Computed values

According to DFT-r2SCAN, NbW3Pt2Al6 (R3m) has a theoretical bandgap energy of 0.00 eV.